Compound	System	Theory	Vacuum level (VL) shift due to the adsorbate, referenced to the adsorbate-free surface [eV]
α-cristobalite SiO2(101) surface with 4.9 single silanol groups per nm²	intact adsorbed AlBr3, surface coverage 0.61 nm⁻²	r2SCAN on r2SCAN+rVV10 geometries	0.51